{"compound": "cubic NbCu7", "space_group": "#225", "method": "PET-OMat-S (machine-learned potential)", "remark": "without LO-TO splitting", "highest phonon wavenumber at q = 0 (without LO–TO splitting) [cm⁻¹]": 263}
{"compound": "In3AlAs2Sb2", "space_group": "P-4m2", "method": "MACE-MPA-0 (machine-learned potential)", "remark": "without LO-TO splitting", "highest phonon wavenumber at q = 0 (without LO–TO splitting) [cm⁻¹]": 299}
{"compound": "tetragonal ordered MgSe0.8Te0.2", "space_group": "#87", "method": "PET-OMAD-S+D3(BJ) (machine-learned potential)", "B0 [GPa]": 65}
{"compound": "orthorhombic Ti3Ni3GeSi2", "space_group": "#44", "method": "LDA", "remark": "doubtful: it includes the strain energy of another functional's geometry", "enthalpy of formation [eV per atom]": -0.82}
{"compound": "orthorhombic Mn3Ir4Ga", "space_group": "#47", "method": "TASK", "density of states within about 0.2 eV of the Fermi energy [states/eV per atom]": 0.671, "spin polarisation in the vicinity of the Fermi level [%]": 37.02, "maximum site-projected spin moment [μ_B]": 3.806}
{"compound": "trigonal Sr3Mg2Ag2Bi4", "space_group": "#164", "method": "r2SCAN", "volume per atom [Å^3/atom]": 31.2}
{"compound": "tetragonal CaPt2GaPb", "space_group": "#129", "system": "-1.6% biaxial strain in the (001) plane", "method": "PBEsol", "density of states within about 0.2 eV of the Fermi energy [states/eV per atom]": 0.459, "mean biaxial stress (tension positive) [GPa]": -1.410}
{"compound": "Zn3InAlTe6", "space_group": "R3", "method": "PET-OMat-S (machine-learned potential)", "G_VRH [GPa]": 17.31, "Young's modulus (Voigt–Reuss–Hill average) [GPa]": 43.39, "C11 [GPa]": 52.28, "C12 [GPa]": 20.40, "C13 [GPa]": 12.51, "C33 [GPa]": 68.90}
{"compound": "monoclinic C8H4N2", "space_group": "#14", "method": "HLE17", "calculated Eg [eV]": 3.59}
{"compound": "Zn6S2Te3Se", "space_group": "P1", "system": "at 4 GPa", "method": "PBEsol", "conduction-band effective mass [m_e]": 0.12}
{"compound": "FePtAs6", "space_group": "C2/m", "method": "TPSSh", "remark": "doubtful", "calculated minimum direct energy gap [eV]": 0.335}
{"compound": "orthorhombic TiVO4", "space_group": "#31", "system": "on the lattice of VWO4", "method": "HSE06", "maximum site-projected spin moment [μ_B]": 0.897}
{"compound": "tetragonal Ba2MgS2Br2", "space_group": "#139", "method": "WC", "calculated Eg [eV]": 2.40}
{"compound": "orthorhombic PbSnHgSe3", "space_group": "#44", "method": "PBEsol", "volume per atom [Å^3/atom]": 25.8}
{"compound": "triclinic C10H5ClO3", "space_group": "#2", "method": "DD-r2SCANH", "calculated minimum direct energy gap [eV]": 5.659}
{"compound": "Sr4SnGeO8", "space_group": "Cmmm", "method": "LAK", "remark": "doubtful", "directionally averaged hole effective mass (harmonic mean) [m_e]": 1.517}
{"compound": "monoclinic Ge2H12B2N2", "space_group": "#14", "method": "r2SCAN+rVV10", "volume per atom [Å^3/atom]": 9.4}
{"compound": "C9H6AuClN3PS3", "space_group": "P-1", "system": "at 6 GPa", "method": "HISS", "remark": "doubtful", "conduction-band effective mass [m_e]": 3.24}
{"compound": "InAl2P3", "space_group": "C2/m", "system": "at 0.5 GPa", "method": "SCAN", "remark": "doubtful", "directionally averaged hole effective mass (harmonic mean) [m_e]": 0.362}
{"compound": "4Hb-TaSe2", "space_group": "P63/mmc", "system": "-0.8% uniaxial strain along [11-20]", "method": "r2SCAN+D3(BJ)", "density of states within about 0.4 eV of the Fermi energy [states/eV per atom]": 0.527, "total energy per atom referenced to zero strain [meV per atom]": 0.716, "uniaxial stress (+ tensile, − compressive) [GPa]": -1.220}
{"compound": "BaAg2SiSe2Te2", "space_group": "Fmm2", "system": "+3% uniaxial strain along [001]", "method": "SCAN", "calculated minimum direct energy gap [eV]": 1.068}
{"compound": "monoclinic ordered Sn0.25Ge0.75P", "space_group": "#12", "method": "vdW-DF2", "remark": "doubtful: it includes the strain energy of another functional's geometry", "enthalpy of formation [eV per atom]": 0.12}
{"compound": "NaAu3ZrTe4", "space_group": "Ima2", "method": "vdW-DF3-opt2", "enthalpy of formation [eV per atom]": -0.35}
{"compound": "trigonal ZrSn2PtS8", "space_group": "#156", "system": "+1% uniaxial strain along [1-100]", "method": "GLLB-SC", "calculated minimum direct energy gap [eV]": 2.035}
{"compound": "Cs2CeI6", "space_group": "P-3m1", "method": "PBEsol", "B0 [GPa]": 11}
{"compound": "LaAgSb", "space_group": "P63/mmc", "system": "on the lattice of LaCuSb", "method": "PBEsol", "calculated Eg [eV]": 0.00}
{"compound": "tetragonal Mn2NiGaN", "space_group": "#123", "method": "PBEsol+DMFT", "highest long-lived on-site d-electron moment in the paramagnetic (PM) phase [μ_B]": 1.900, "largest instantaneous d-shell magnetic moment [μ_B]": 2.606}
{"compound": "tetragonal CaHfNb2O8", "space_group": "#119", "method": "r2SCAN", "calculated Eg [eV]": 3.87}
{"compound": "cubic Fe3Pt", "space_group": "#223", "system": "spins 120° order", "method": "r2SCAN", "net magnetization [Bohr magnetons per atom]": 0.00, "experimental value": "Fe3Pt (Cu3Au type, Pm-3m): saturation moment per atom = 2.24 μB (0 K, ordered state)"}
{"compound": "trigonal ordered Cd0.375Zn0.625S0.5Se0.5", "space_group": "#156", "system": "at 6 GPa", "method": "PBEsol", "calculated minimum direct energy gap [eV]": 0.832}
{"compound": "trigonal Rh3NiGa2", "space_group": "#164", "system": "-2% uniaxial strain along [1-100]", "method": "r2SCAN", "volume per atom [Å^3/atom]": 13.1}
{"compound": "Tl2IrBr5", "space_group": "P4/mmm", "method": "r2SCAN", "mass density [g/cc]": 6.274, "⟨dNN⟩ [Å]": 2.772, "unit cell dimension a [Å]": 7.252, "cell parameter along the c axis [Å]": 5.036, "avg. NN distance at the Tl site (10 neighbors) [Å]": 3.601}